Computed values

Calculations on CaNa2S2 in P-3m1 with rev-vdW-DF2 yield a ΔH_f of -1.59 eV/atom.